Compound  Space group  Case  Theory  Computed VBM–CBM gap [eV]
orthorhombic AlAs$_{2}$B$_{2}$P  Imm2, orthorhombic  +2.4% strain applied along the [010] axis  PBEsol  0.47
trigonal Cd$_{2}$MgS$_{3}$  P$\bar{3}$m1, trigonal  under biaxial strain of -1.5% in the (0001) plane  r2SCAN+D4  1.35
triclinic BaClN$_{2}$Sr  P$\bar{1}$, triclinic  -  r2SCAN  0.00
monoclinic K$_{2}$Pb$_{2}$S$_{3}$  C2/m, monoclinic  -  r2SCAN  1.46
monoclinic Cl$_{2}$Cs$_{2}$KO$_{4}$Rb  Cm, monoclinic  -  r2SCAN+D4  0.00
tetragonal Ca$_{2}$La$_{4}$Pd$_{3}$Pt$_{3}$  I4/mmm, tetragonal  -  HSEsol  0.00
tetragonal GaO$_{8}$V$_{2}$Y  I$\bar{4}$, tetragonal  -  AM05  1.81
Mn2C  I4/mcm  -  AM05  0.00